We ran a collision-limit estimate on CCSD(T)//PBE0-D3(BJ) on the gas-phase reaction Ag(dmp) → Ag + dmp (dmp: 3-dimethylaminopropyl) (remark: not checked against measurements) and found that its upper limit of log10 k∞ (k∞ in s⁻¹) at 200 °C is -3.4, its upper limit of log10 k∞ (k∞ in s⁻¹) at 300 °C is 0.2 and its upper limit of log10 k∞ (k∞ in s⁻¹) at 400 °C is 2.8.
When the gas-phase reaction CH3CH2SH + cyclo[OSiH2OSiH2OSiH2] → CH3CH2SSiH2OSiH2OSiH2OH (second reactant: a molecular model of a siloxane ring of three Si; surface modeled: silica) is calculated with transition-state theory with Eckart tunneling on PBE0-D3(BJ)//ωB97X-D3(BJ) (remark: not checked against measurements), the log₁₀ of the rate coefficient in cm³ molecule⁻¹ s⁻¹ at 100 °C in the high-pressure limit is -31.2, the log₁₀ of the rate coefficient in cm³ molecule⁻¹ s⁻¹ at 200 °C in the high-pressure limit is -27.8, the log₁₀ of the rate coefficient in cm³ molecule⁻¹ s⁻¹ at 300 °C in the high-pressure limit is -25.5 and the log₁₀ of the rate coefficient in cm³ molecule⁻¹ s⁻¹ at 400 °C in the high-pressure limit is -23.9.
When PdSi(010) surface (MnP prototype) with one oxygen adatom per simulation cell (137 Å² surface cell) is calculated with LAK + Boltzmann transport (remark: the same calculation in r2SCAN missed its lab check on pure metals), the surface diffuseness 1 − p (0 = fully specular) is 0.748, the ⟨Δρ·d⟩ per surface, average over current directions, thick film is 16.95 μΩ cm nm, the excess resistivity × film thickness per surface, thick-film limit, for current flow along [100] is 14.05 μΩ cm nm, the excess resistivity × film thickness per surface, thick-film limit, for current flow along [001] is 19.84 μΩ cm nm, the diffuse scattering cross section per defect is 35.8 Å² and the resistivity-thickness product increment from surface defects, per unit areal density (1 nm⁻²), referenced to the clean surface is 8.10 μΩ cm nm.
We ran r2SCAN+rVV10 on the band of the C-H stretch of CH3 bonded to N (the 2nd highest in wavenumber of 3 such; one mode per cell) at the reacting site after the step Hf(NEtMe)4 → Hf(NEtMe)3* + NEtMe* on clean β-Si3N4(0001) slab (1.5 nm² cell) (remark: the product may have lower forms) and found that its average length of the stretching bonds is 1.104 Å and its Cartesian interatomic force constant along the bond is 27.7 eV/Å².
We ran one-shot HSE06 on r2SCAN+rVV10 orbitals and geometries on an unsupported 3-cation-layer Hf0.5Zr0.5O2 (111) slab cleaved from the centrosymmetric orthorhombic Pbcn phase (indexed on a 4.9 × 5.7 × 5.2 Å cell, Hf and Zr in alternate planes, bare) (remark: not checked against measurements; it may have no barrier to the lower form; only metastable; the k-mesh can miss a band edge) and found that its E_vac − E_CBM(bulk) at the surface with the higher vacuum level is 2.13 eV and its bulk-referenced electron affinity (lower-vacuum-level side) is 2.04 eV.
When the etch step (*O)SiF3 + COF2(g) → *OCOF + SiF4(g) (COF2 breaking the last Si-O back bond; once the site has reacted with 2 HF) on (101) surface of α-cristobalite SiO2 with 4.9 fluorine atoms per square nanometer (1.63 nm² cell) is calculated with HSE06-D3(BJ)//r2SCAN+rVV10 with a CCSD(T) cluster correction (remark: r2SCAN+rVV10 missed its lab check on barriers), the energy barrier from the adsorbed reactants to the transition state is 2.33 eV, the E(TS) − E(separated reactants) is 1.96 eV and the reverse activation barrier with respect to the adsorbed final state is 2.26 eV.
When Pb5Ba3 [Cmcm] (r2SCAN structure, axes b < a < c) is calculated with HSE, the specific Sharvin conductance, (001) plane is 0.203 ×10¹⁵ S/m², the specific Sharvin conductance, (100) plane is 0.173 ×10¹⁵ S/m², the specific Sharvin conductance, (010) plane is 0.206 ×10¹⁵ S/m², the specific Sharvin conductance, (110) plane is 0.201 ×10¹⁵ S/m², the specific Sharvin conductance, (101) plane is 0.183 ×10¹⁵ S/m² and the specific Sharvin conductance, (011) plane is 0.208 ×10¹⁵ S/m².
When the gas-phase ion-pair formation e⁻ + Ru(CO)2(CNMe) → Ru(CO)(CNMe)⁻ + CO⁺ + e⁻ (CNMe: methyl isocyanide) is calculated with PBE0-D3(BJ)//ωB97X-D3(BJ) (remark: not checked against measurements), the thermodynamic energy threshold E_thr at 0 K is 15.01 eV.
When a Zn atom (neighbours O at 1.95, 1.96 and 2.00 Å; H at 1.63 Å; nearest metal Ga at 2.95 Å; 1.63 Å from the defect) at an O vacancy holding two H (charge 0; as two H on metals; the missing O was bonded to 2 Ga and 1 Zn; nearest metals Ga at 1.9 Å, Zn at 2.1 Å, Ga at 2.5 Å, Ga at 3.1 Å and Zn at 3.4 Å) in amorphous InGaZnO4 is calculated with LAK ΔSCF on r2SCAN geometries (remark: not checked against measurements; a learned potential made the glass), the E_B(Zn 2p) − ⟨E_B(Zn 2p, defect-free film)⟩ is -0.01 eV.
When the reaction MoCp(CO)2* → MoCp(CO)* + CO* on Mo(110) is calculated with RPBE//rev-vdW-DF2 (remark: the top lies below the separated reactants or products), the activation energy (E_a) relative to the adsorbed reactant state is 0.90 eV.
When a freestanding 0.8 nm thick membrane with (0001) surface orientation, made of MoP [P-6m2] (5 atomic layers, both faces P-terminated, 300 K, current along [1-100]) is calculated with PBEsol + non-self-consistent spin-orbit coupling on rescaled r2SCAN geometries (remark: not checked against measurements), the ballistic conductance per unit width G/W is 8.01 G₀/nm, the ballistic conductance per unit cross-sectional area is 0.786 ×10¹⁵ S/m², the ballistic conductance per unit area relative to bulk is 1.27 and the (σ/τ)/(σ/τ)_bulk at equal constant τ is 0.520.
When the gas-phase dissociative electron attachment e⁻ + Ru(C6H6)(cod) → Ru(C6H6)⁻ + cod (cod: 1,5-cyclooctadiene) is calculated with ωB97M-V//ωB97X-D3(BJ) (remark: not checked against measurements), the thermodynamic energy threshold E_thr at 0 K is 3.23 eV.
We ran HSE06 on r2SCAN geometries on an H atom (neighbours Zn at 1.83 Å (which has 5 O), In at 2.44 Å (5 O); nearest O at 2.24 and 2.49 Å) with the most spin in its sphere at interstitial H (charge 0; as H on metal; nearest metals Zn at 1.8 Å, In at 2.4 Å, Ga at 2.7 Å, In at 3.0 Å and Ga at 3.1 Å) in amorphous InGaZnO_x (In/Ga/Zn molar ratio 10/1/1) (remark: a learned potential made the glass; this form is never the stable one in HSE06) and found that its ¹H isotropic hyperfine coupling constant is 1073 MHz, its A_min(¹H) (hyperfine principal value of smallest magnitude) is 1069 MHz, its principal hyperfine parameter A_ii of ¹H (second largest in magnitude) is 1074 MHz and its principal ¹H hyperfine coupling constant of greatest magnitude is 1077 MHz.
When an unsupported 8-cation-layer HfO2 (010) slab cleaved from the centrosymmetric orthorhombic Pbcn phase (indexed on a 4.9 × 5.7 × 5.2 Å cell, bare) is calculated with r2SCAN+rVV10 (remark: this method missed its lab check), the interlayer relaxation between cation layers 1 and 2 relative to the bulk (numbered from the surface, averaged over both faces) is -2.0 %, the interlayer relaxation between cation layers 2 and 3 relative to the bulk (numbered from the surface, averaged over both faces) is -0.4 %, the interlayer relaxation between cation layers 3 and 4 relative to the bulk (numbered from the surface, averaged over both faces) is -0.2 % and the interlayer relaxation between cation layers 4 and 5 relative to the bulk (numbered from the surface, averaged over both faces) is -0.1 %.
When the wet-etch step in which aqueous NH2OH, reacting through its O, breaks the Hf-O bond of Hf(OH)3-OHf(OH)3 (cluster model for HfO2) (3 further explicit waters, etchant at 1 mol/L, an alternative to the lowest path found, a path on which the metal first binds the new group) is calculated with ωB97M-V/C-PCM//B3LYP-D4 (remark: this method missed its lab check; the metal has fewer neighbors than in many solids, so may react far more easily than its film; the metal may hold too few waters; ωB97M-V's barriers on metals are below measured ones; forms with a further bridge, which can be much lower, were left out), the free energy of activation ΔG_act (25 °C, max. rise from reactants or any prior minimum) is 93.8 kJ mol⁻¹.
When a surface Ru atom (bonded to 9 Ru, and to O of the adsorbate; 1.2 Å below the adsorbate-free surface's top heavy atom) beside intact adsorbed iPrOH on Ru(0001), with a quarter layer of O in hcp hollows (2×2) (coverage 0.99 per nm²) is calculated with r2SCAN on r2SCAN+rVV10 geometries, the ground-state Bader charge of Ru is 0.16 e and the Bader charge on Ru in the core-hole state, including the charge of the hole is -0.14 e.